Compound & Theory & Closest P(ads)–Co(surf) contact [Å] & Closest P(ads)–Si(surf) contact [Å] \\
\hline
adsorbed atomic P on Si-terminated CoSi$_{2}$(111) & rev-vdW-DF2 & 2.29 & 2.43 \\